Q: What does DFT (PBEsol) give for Fe6Sn2GeSi3 in P-6m2?
A: The net spin moment is 0.52 μB per atom.

Q: What does DFT (PBE) give for Sc2FeCoRh2 in C2/m (remark: doubtful)?
A: The net spin moment is 0.52 μB per atom.

Q: What does DFT (PBE) give for a (001) slab of Co4Cu in Immm (film 6.1 angstroms in thickness)?
A: The net spin moment is 1.36 μB per atom.

Task: estimate the DFT (PBEsol) result for Fe5ZnO8 in F-43m (remark: not the ground state).
Answer: net spin moment 0.57 μB per atom
In experiments on Zn0.5Fe2.5O4 (alloy, spinel, Fd-3m), the saturation moment per atom is 0.829 μB.

Q: What does r2SCAN+rVV10 give for an atomically thin sheet of alpha-titanium tribromide (2 monolayers)?
A: The net spin moment is 0.25 μB per atom.

Task: estimate the DFT (PBEsol) result for a (001) slab of FeCo2 in Cmcm (film 6.1 angstroms in thickness).
Answer: net spin moment 1.97 μB per atom

Task: estimate the DFT-LDA result for MnSnGe in P4/nmm (remark: not the ground state).
Answer: net spin moment 0.85 μB per atom

Q: What does DFT (PBEsol) give for KTiS2 in R-3m?
A: The net spin moment is 0.23 μB per atom.